DFT results

Calculations on Al on Si's site in SiC in P3m1 (site 1b at 1/3 2/3 0.2, in the growth that favours it most) with r2SCAN with HSE06 band edges (remark: further charges may be stable) yield a formation energy with Fermi level at valence band top (charge 0) of 1.77 eV and a formation energy with Fermi level at valence band top (charge -1) of 2.10 eV.
Calculations on a substitutional aluminum impurity at the tin site (Al_{Sn}) in Cu6Zn3Sn3Se4S8 in Cm (Wyckoff position 2a at (0.33, 0, 0.17), chemical potentials most favourable to the defect) with r2SCAN with HSE06 band edges yield a formation energy with Fermi level at valence band top (charge 0) of 0.79 eV and a formation energy with Fermi level at valence band top (charge -1) of 0.84 eV.
Calculations on a substitutional aluminum impurity at the zinc site (Al_{Zn}) in ZnSiAsP in Cc (optimal growth conditions for forming the defect) with r2SCAN with HSE06 band edges yield a formation energy with Fermi level at valence band top (charge +1) of -0.56 eV, a formation energy with Fermi level at valence band top (charge 0) of 1.22 eV and a formation energy with Fermi level at valence band top (charge -1) of 3.46 eV.
Calculations on a substitutional indium impurity at the cadmium site (In_{Cd}) in CdGa4P4S in R3m (optimal growth conditions for forming the defect) with r2SCAN with HSE06 band edges (remark: further charges may be stable) yield a formation energy with Fermi level at valence band top (charge +1) of -0.92 eV and a formation energy with Fermi level at valence band top (charge -1) of 3.03 eV.
With r2SCAN+rVV10 with HSE06 band edges, we obtain for Te on Se's site in Mg2Cd2TeSe3 in C2 (site 4c at 0.25 0.24 0.26, in the growth that favours it most) a formation energy with Fermi level at valence band top (charge +2) of 0.63 eV, a formation energy with Fermi level at valence band top (charge +1) of 0.14 eV and a formation energy with Fermi level at valence band top (charge 0) of 0.25 eV.
Calculations on a substitutional selenium impurity at the phosphorus site (Se_{P}) in LaSi2P6 in Cmc21 (8b site (0.21, 0.12, 0.04), under growth conditions most favorable to the defect) with r2SCAN with HSE06 band edges yield a formation energy with Fermi level at valence band top (charge +1) of 0.14 eV and a formation energy with Fermi level at valence band top (charge -1) of 2.49 eV.
Calculations on a zinc-on-silicon antisite defect (Zn_{Si}) in zinc silicate-II (optimal growth conditions for forming the defect) with r2SCAN with HSE06 band edges (remark: further charges may be stable) yield a formation energy with Fermi level at valence band top (charge -1) of 5.89 eV and a formation energy with Fermi level at valence band top (charge -2) of 8.77 eV.
With r2SCAN with HSE06 band edges, we obtain for a lanthanum vacancy (V_{La}) in low-temperature La2WO6 (Wyckoff position 4a at (0.24, 0.05, 0.17), chemical potentials most favourable to the defect) (remark: further charges may be stable) a formation energy with Fermi level at valence band top (charge +3) of 0.70 eV, a formation energy with Fermi level at valence band top (charge +2) of 1.39 eV, a formation energy with Fermi level at valence band top (charge +1) of 2.34 eV, a formation energy with Fermi level at valence band top (charge 0) of 3.90 eV, a formation energy with Fermi level at valence band top (charge -1) of 5.51 eV and a formation energy with Fermi level at valence band top (charge -3) of 8.63 eV.
With r2SCAN with HSE06 band edges, we obtain for a substitutional aluminum impurity at the silicon site (Al_{Si}) in Ba3Ca2Si2N6 in C2/c (optimal growth conditions for forming the defect) a formation energy with Fermi level at valence band top (charge +2) of 0.98 eV, a formation energy with Fermi level at valence band top (charge 0) of 1.01 eV and a formation energy with Fermi level at valence band top (charge -1) of 1.65 eV.
With r2SCAN+rVV10 with HSE06 band edges, we obtain for a phosphorus-on-sulfur antisite defect (P_{S}) in CdInPS in R3m (optimal growth conditions for forming the defect) a formation energy with Fermi level at valence band top (charge +1) of 1.50 eV, a formation energy with Fermi level at valence band top (charge 0) of 1.24 eV and a formation energy with Fermi level at valence band top (charge -1) of 1.36 eV.
Calculations on interstitial cobalt (Co_{i}) in CoNbO4 in C2/m (chemical potential limit: equilibrium with host decomposition phases) with r2SCAN with HSE06 band edges (remark: further charges may be stable) yield a formation energy with Fermi level at valence band top (charge +2) of -1.52 eV.
With r2SCAN with HSE06 band edges, we obtain for interstitial aluminum (Al_{i}) in InAl2P3 in Cc (optimal growth conditions for forming the defect) (remark: further charges may be stable) a formation energy with Fermi level at valence band top (charge +3) of -0.03 eV, a formation energy with Fermi level at valence band top (charge +2) of 1.17 eV, a formation energy with Fermi level at valence band top (charge +1) of 2.76 eV and a formation energy with Fermi level at valence band top (charge 0) of 5.03 eV.